First-principles data

Within rVV10, orthorhombic Sb2Se3 (-2% isotropic strain within the (010) plane) (remark: doubtful) is found to have an E_strain of 3.530 meV per atom. B5N3PAs (Imm2) was studied in HSE06, where its average volume per atom equals 8.2 Å³/atom.